Simulation summary

Task: estimate the DFT-r2SCAN result for orthorhombic SnZn3Sr2 (Fmmm).
Answer: resistivity times mean free path along worst axis 46.3 ×10⁻¹⁶ Ω m²

Q: What does DFT-r2SCAN give for orthorhombic AgSrSi2 (Cmcm)?
A: The nearest neighbours (Si–Si) is 2.35 Å, the nearest neighbours (Ag–Si) is 2.59 Å and the nearest neighbours (Sr–Si) is 3.26 Å.

Task: estimate the DFT-r2SCAN result for hexagonal Ni19Lu5B6 (P6/mmm).
Answer: states at the Fermi level 0.47 per eV per atom

Q: What does r2SCAN+U give for monoclinic Mn2Ge2O7 (C2/m) (remark: elastically unstable)?
A: The density is 4.73 g/cm³.

Task: estimate the DFT-r2SCAN result for orthorhombic Pd4La3Ge4 (Immm).
Answer: mean Bader charge (La) 1.60 e, mean Bader charge (Pd) -0.78 e and mean Bader charge (Ge) -0.43 e

Q: What does r2SCAN+rVV10 give for Y6CrBi2 (P-62m)?
A: The formation energy is -0.54 eV per atom.

Task: estimate the DFT-r2SCAN result for tetragonal Ru2CeSi2 (I4/mmm).
Answer: states at the Fermi level 0.64 per eV per atom

Q: What does DFT-r2SCAN give for tetragonal W4TaSi10 (I4/mmm)?
A: The mean Bader basin volume (Ta) is 13.5 Å³, the mean Bader basin volume (W) is 15.3 Å³ and the mean Bader basin volume (Si) is 13.0 Å³.